{"formula": "KNa2AsS4", "sg": "I-42m", "case": "neutral As-on-Na antisite, 32-atom cell, from the pure elements", "xc": "SevenNet-l3i5 (machine-learned potential)", "formation energy [eV]": 2.46}
{"formula": "O2 Sn1 V1", "sg": "R-3m", "case": "point defect In_Sn, 1 in 7", "xc": "r2SCAN+rVV10", "remark": "doubtful: the run may have ended in a false, metastable or unconverged electronic or spin state", "density of states within about 0.4 eV of the Fermi level [states/eV per atom]": 0.373, "spin polarisation near the Fermi level [%]": 75.96, "net spin moment of the cell [μB]": 13.69, "largest spin moment on one atom [μB]": 1.637}
{"formula": "Ag1 Cu1 Ga2 Se1 Te3", "sg": "P1", "xc": "HSE06", "bulk modulus [GPa]": 50}
{"formula": "C1 La6 O5(010) surface", "sg": "C2/m", "case": "5.5 Å film", "xc": "r2SCAN", "calculated band gap [eV]": 0.00}
{"formula": "spinel Mg2VO4", "case": "point defect Al_Mg, 1 in 8", "xc": "HSE06", "remark": "doubtful: the average over energy may be far from the value at the Fermi level itself, and can even change the other way", "density of states within about 0.4 eV of the Fermi level [states/eV per atom]": 0.076, "spin polarisation near the Fermi level [%]": 100}
{"formula": "Au5 Cu3", "sg": "P4/mmm", "case": "point defect Ag_Cu (site 1 of 2), 8.33% Ag", "xc": "r2SCAN+SOC", "density of states within about 0.4 eV of the Fermi level [states/eV per atom]": 0.283}
{"formula": "Ag3 Al4 Ba2 In1", "sg": "P-4m2", "xc": "r2SCAN", "lattice constant a [Å]": 4.628, "lattice constant c [Å]": 11.32}
{"formula": "Pd1 Se1 Y2(11-20) surface", "sg": "R-3m", "case": "7.9 Å film", "xc": "r2SCAN", "density of states within about 0.2 eV of the Fermi level [states/eV per atom]": 0.332}
{"formula": "CsInVCl6", "sg": "P312", "xc": "MACE-MPA-0 (machine-learned potential)", "remark": "not the ground state", "shear modulus (Hill average) [GPa]": 6.09, "Young's modulus (Hill average) [GPa]": 15.95, "elastic constant C11 [GPa]": 29.20, "elastic constant C12 [GPa]": 12.06, "elastic constant C13 [GPa]": 7.70, "elastic constant C33 [GPa]": 17.44}
{"formula": "Rh1 S3 Sb1", "sg": "P2_1/m", "case": "free-standing 2D crystal, 2 layers", "xc": "mTASK", "ionization potential [eV]": 4.80}
{"formula": "Ag2BrI", "sg": "P63mc", "case": "sheet, 1 layer", "xc": "r2SCAN+D3(BJ)", "cleavage energy [J/m2]": 0.24}
{"formula": "MnP-type PdSi(110) surface", "case": "7.3 Å film", "xc": "OFR2", "density of states within about 0.2 eV of the Fermi level [states/eV per atom]": 0.312}
{"formula": "As1 Ni2 O6 Sc1", "sg": "R3", "case": "point defect Cd_Sc, 1 in 4", "xc": "r2SCAN", "substitution energy [eV]": 7.30}
{"formula": "Cr1 Cs1 Te2", "sg": "R3m", "case": "neutral point defect V_Cs, 28-atom cell", "xc": "PBEsol+DMFT", "largest lasting moment of a d shell in the paramagnet [μB]": 3.506, "largest instantaneous moment of a d shell [μB]": 3.693}
{"formula": "Ge7 Sn1", "sg": "Pm", "case": "neutral point defect V_Ge (site 11 of 14), 32-atom cell", "xc": "LDA", "density of states within about 0.4 eV of the Fermi level [states/eV per atom]": 0.186}
{"formula": "Fe1 Ni1 Pt2(100) surface", "sg": "I-4m2", "case": "3.7 Å film", "xc": "PBEsol+SOC", "work function [eV]": 5.11}